First-principles data

Within HSE06 on r2SCAN geometries, an In atom (bonded to 4 O; to 5 O without the defect; 2.83 Å from the defect) at an O vacancy holding one H (charge +1; as H on metal; the missing O was bonded to 3 In and 1 Zn; nearest metals In at 1.8 Å, In at 2.5 Å, In at 2.8 Å, In at 2.9 Å and Zn at 3.0 Å) in amorphous InGaZnO4 of low density (5.53 g/cm³) (remark: such values missed their lab check, which had only other elements; a learned potential made the glass; the sign means little, as η is near 1) is found to have a nuclear quadrupole interaction constant C_Q(¹¹⁵In) of -199 MHz.

The band of the C-H stretch of CH3 bonded to N (the lower in wavenumber of 2 such; 2 modes per cell) at the reacting site after the step O-H* + SiMe2(NMe2)2 → O-SiMe(NMe2)2* + CH4 on amorphous SiO2 with 4.1 OH/nm² (A_cell = 1.5 nm²) was studied in rev-vdW-DF2 (remark: one small patch, and a learned potential made the glass; the product may have lower forms), where its average interatomic distance in the bonds that stretch equals 1.111 angstrom.

Within r2SCAN+rVV10, an isolated C adatom on Ru(0001) is found to have an adatom–Ru bond length (shortest) at the most stable site of 1.91 angstrom, an elevation above the unadsorbed surface's outermost atom at the energetically lowest site of 1.03 angstrom, a q_Bader at the most stable adsorption site of -0.67 e and a Hirshfeld spin moment (absolute value) of the adsorbed atom at its global-minimum adsorption site of 0.00 μB.

Within PBEsol on HSE06 geometries, the point defect Re_i in silicon-I (charge 0, spin 1/2, about D2 symmetry, nucleus: Si with 4 Si at 2.36 Å, 6.08 Å from the atom with the most spin, mean of 8 alike) (remark: not a gapped ground state in this method; sensitive to the k-mesh) is found to have a spin density integrated over the atom's Voronoi cell of 0.006 electrons.